First-principles data

Task: estimate the DFT-r2SCAN result for Eu3AuO6 (space group P-1).
Answer: average QTAIM atomic volume of Eu 15.0 Å3, average QTAIM atomic volume of Au 18.0 Å3 and average QTAIM atomic volume of O 13.2 Å3

Task: estimate the DFT-r2SCAN result for NaCu3F8 (space group P-1, no. 2).
Answer: average QTAIM atomic volume of Na 7.9 Å3, average QTAIM atomic volume of Cu 8.3 Å3 and average QTAIM atomic volume of F 13.2 Å3

Q: What does DFT-r2SCAN give for La3Al2 (space group Immm, no. 71)?
A: The average QTAIM atomic volume of La is 27.4 Å3 and the average QTAIM atomic volume of Al is 32.0 Å3.

Q: What does DFT-r2SCAN give for Ac4AgO7 (space group C2/m, no. 12)?
A: The average QTAIM atomic volume of Ag is 18.0 Å3, the average QTAIM atomic volume of Ac is 21.7 Å3 and the average QTAIM atomic volume of O is 14.7 Å3.

Task: estimate the DFT-r2SCAN result for FeCoNi2 (space group I4/mmm, no. 139).
Answer: average QTAIM atomic volume of Fe 10.2 Å3, average QTAIM atomic volume of Co 10.8 Å3 and average QTAIM atomic volume of Ni 11.2 Å3

Task: estimate the DFT-r2SCAN result for GeIrSe (space group P2_1/c, no. 14).
Answer: average QTAIM atomic volume of Ge 14.9 Å3, average QTAIM atomic volume of Ir 18.9 Å3 and average QTAIM atomic volume of Se 20.6 Å3

Task: estimate the DFT-r2SCAN result for Sc3Sb2S (space group P-3m1, no. 164).
Answer: average QTAIM atomic volume of Sc 11.8 Å3, average QTAIM atomic volume of Sb 36.5 Å3 and average QTAIM atomic volume of S 27.6 Å3

Q: What does r²SCAN+U give for LaMo2F11 (space group Ibam, no. 72)?
A: The average QTAIM atomic volume of La is 17.6 Å3, the average QTAIM atomic volume of Mo is 10.5 Å3 and the average QTAIM atomic volume of F is 14.3 Å3.

Q: What does r²SCAN+rVV10 give for S4At2O15 (space group P1)?
A: The average QTAIM atomic volume of S is 3.8 Å3, the average QTAIM atomic volume of At is 24.9 Å3 and the average QTAIM atomic volume of O is 15.6 Å3.

Q: What does r²SCAN+rVV10 give for TlCeAuSe3 (space group Cmcm)?
A: The average QTAIM atomic volume of Tl is 28.9 Å3, the average QTAIM atomic volume of Ce is 19.1 Å3, the average QTAIM atomic volume of Au is 22.9 Å3 and the average QTAIM atomic volume of Se is 29.4 Å3.

Task: estimate the DFT-r2SCAN result for BaRuGa3 (space group Cm, no. 8).
Answer: average QTAIM atomic volume of Ba 27.2 Å3, average QTAIM atomic volume of Ru 22.1 Å3 and average QTAIM atomic volume of Ga 20.9 Å3

Task: estimate the DFT-r2SCAN result for Pt2GeSi (space group P21/m).
Answer: average QTAIM atomic volume of Pt 19.5 Å3, average QTAIM atomic volume of Ge 13.8 Å3 and average QTAIM atomic volume of Si 10.2 Å3

Task: estimate the r²SCAN+U result for CuCr2PuO8 (space group Cmmm, no. 65).
Answer: average QTAIM atomic volume of Cu 8.1 Å3, average QTAIM atomic volume of Cr 7.1 Å3, average QTAIM atomic volume of Pu 13.7 Å3 and average QTAIM atomic volume of O 11.8 Å3

Task: estimate the DFT-r2SCAN result for FeRhS4 (space group P2_1/c, no. 14).
Answer: average QTAIM atomic volume of Fe 9.4 Å3, average QTAIM atomic volume of Rh 13.8 Å3 and average QTAIM atomic volume of S 15.7 Å3

Q: What does DFT-r2SCAN give for AgPdO2 (space group Pmna, no. 53)?
A: The average QTAIM atomic volume of Ag is 16.3 Å3, the average QTAIM atomic volume of Pd is 16.1 Å3 and the average QTAIM atomic volume of O is 10.7 Å3.

Task: estimate the DFT-r2SCAN result for SrCa4Zn (space group P4/mmm, no. 123).
Answer: average QTAIM atomic volume of Sr 33.4 Å3, average QTAIM atomic volume of Ca 37.3 Å3 and average QTAIM atomic volume of Zn 47.8 Å3

Task: estimate the DFT-r2SCAN result for ordered NiGa0.25Al0.75 (space group R3, no. 146).
Answer: average QTAIM atomic volume of Ni 16.5 Å3, average QTAIM atomic volume of Ga 12.6 Å3 and average QTAIM atomic volume of Al 5.8 Å3

Task: estimate the DFT-r2SCAN result for NaTiSe4 (space group P2_1/c, no. 14).
Answer: average QTAIM atomic volume of Na 10.5 Å3, average QTAIM atomic volume of Ti 9.7 Å3 and average QTAIM atomic volume of Se 32.2 Å3

Task: estimate the DFT-r2SCAN result for Ba2BiGa11O20 (space group Cm, no. 8).
Answer: average QTAIM atomic volume of Ba 24.4 Å3, average QTAIM atomic volume of Bi 20.8 Å3, average QTAIM atomic volume of Ga 8.3 Å3 and average QTAIM atomic volume of O 14.3 Å3

Q: What does DFT-r2SCAN give for Mg2Rh4AlGe (space group P4/mmm)?
A: The average QTAIM atomic volume of Mg is 4.8 Å3, the average QTAIM atomic volume of Rh is 20.3 Å3, the average QTAIM atomic volume of Al is 6.1 Å3 and the average QTAIM atomic volume of Ge is 13.6 Å3.

Q: What does DFT-r2SCAN give for La5Ag2Zn (space group I4/mcm)?
A: The average QTAIM atomic volume of La is 28.2 Å3, the average QTAIM atomic volume of Ag is 31.0 Å3 and the average QTAIM atomic volume of Zn is 32.3 Å3.

Task: estimate the DFT-r2SCAN result for Mg4RhZn3 (space group P4/mmm, no. 123).
Answer: average QTAIM atomic volume of Mg 5.9 Å3, average QTAIM atomic volume of Rh 31.4 Å3 and average QTAIM atomic volume of Zn 25.3 Å3

Q: What does DFT-r2SCAN give for Mg2Ag8In (space group Imm2, no. 44)?
A: The average QTAIM atomic volume of Mg is 6.6 Å3, the average QTAIM atomic volume of Ag is 21.2 Å3 and the average QTAIM atomic volume of In is 19.9 Å3.

Task: estimate the DFT-r2SCAN result for CsAlO2 (space group Fd-3m, no. 227).
Answer: average QTAIM atomic volume of Cs 29.4 Å3, average QTAIM atomic volume of Al 3.4 Å3 and average QTAIM atomic volume of O 17.1 Å3